First-principles data

ZrO$_{2}$ (polar orthorhombic, No. 29) doped with Al on 3.12% of cation sites and H on 1.56% of anion sites, 0 GPa, Zr$_{31}$AlO$_{63}$H quasirandom supercell, single configuration, single domain, 1-axis on the long axis, 3-axis on the polarization vector as defined from cubic fluorite; LDA (remark: not checked against measurements); piezoelectric strain constant d$_{33}$: -4.1 pm/V; piezoelectric strain constant d$_{31}$: -0.8 pm/V; piezoelectric strain constant d$_{32}$: -2.9 pm/V; piezoelectric strain constant d$_{15}$: -2.1 pm/V; piezoelectric strain constant d$_{24}$: 9.3 pm/V; piezoelectric strain coefficient d33,f of a laterally clamped film, along c: -5.37 pm/V
CuInP2S6-type monolayer of CuBiP2S6 at the transition state of uniform reversal with its dipole like the polar form's, dipole-up polar phase, field D/ε0 applied out of plane, upward positive, no ionic relaxation; LDA (remark: not checked against measurements); energy relative to its polar form at -2 V/nm: 156.25 meV per 10-atom cell; energy relative to its polar form at -1 V/nm: 159.54 meV per 10-atom cell; energy relative to its polar form at -0.4 V/nm: 161.58 meV per 10-atom cell; energy relative to its polar form at 0 V/nm: 162.98 meV per 10-atom cell; energy relative to its polar form at 0.4 V/nm: 164.39 meV per 10-atom cell; energy relative to its polar form at 1 V/nm: 166.56 meV per 10-atom cell